DFT results

In2TaPO8 in Cmmm, pressure: 6 GPa by r2SCAN -> hole mass (harmonic mean over directions) 2.063 m_e
W3SSe5 in Cm by rev-vdW-DF2 -> hole mass (harmonic mean over directions) 0.869 m_e
C8H12S4 in P-1 by r2SCAN+D4 (remark: doubtful) -> hole mass (harmonic mean over directions) 2.216 m_e
MgO in Pm-3m by LMBJ -> hole mass (harmonic mean over directions) 1.221 m_e
PtS2 in P63mc by SCAN -> hole mass (harmonic mean over directions) 1.666 m_e
LaAlCl6 in C2 by mTASK (remark: doubtful) -> hole mass (harmonic mean over directions) 5.649 m_e
Si3H12AlN in R3m by HSE06 (remark: doubtful) -> hole mass (harmonic mean over directions) 2.296 m_e
C8H4N2 in P21/c, pressure: 3 GPa by rVV10 -> hole mass (harmonic mean over directions) 1.212 m_e